Computed values

transition state of the gas-phase oxidative addition MoHCp(CO)2 + SiH2Cl2 → MoH(SiH2Cl)CpCl(CO)2, singlet pathway
functional: ωB97X-D3(BJ)
Si-Cl distance (breaking bond): 2.17 Å
Si-Cl Mayer bond order (breaking bond): 0.82
Mo-Si distance (forming bond): 3.07 Å
Mo-Si Mayer bond order (forming bond): 0.21
Mo-Cl distance (forming bond): 2.53 Å
Mo-Cl Mayer bond order (forming bond): 0.48

the transition state of the gas-phase protolysis SiCl(CH3)3 + PH3 → CH3Si(CH3)2PH2 + HCl, singlet path, step 1 of 2
functional: ωB97X-D3(BJ)
Si-Cl distance (bond that the reaction breaks): 2.34 Å
Si-Cl Mayer bond order (bond that the reaction breaks): 0.72
H-P distance (bond that the reaction breaks): 1.40 Å
H-P Mayer bond order (bond that the reaction breaks): 0.96
Si-P distance (bond that the reaction forms): 2.54 Å
Si-P Mayer bond order (bond that the reaction forms): 0.53